DFT results

[HSE06] Ruddlesden-Popper HfO₄Sr₂: ion-clamped dielectric constant = 3.62, refractive index (RI) = 1.90, birefringence = 0.019, reflectance R (hν < E_g) = 0.097, electronic polarisability = 11.9 Å³ per formula unit